{"compound": "alpha-quartz SiO2", "space_group": "P3221", "system": "Hf on Si's site next to interstitial K, charge +1, atom: K with 8 O at 2.42 to 2.98 Å and 3 Si at 2.96 to 3.09 Å, part of the defect", "method": "PBEsol ΔSCF on r2SCAN geometries", "remark": "such values missed their lab check, which had only other elements", "K 2p binding energy minus that of interstitial potassium in charge state +1 [eV]": -0.11}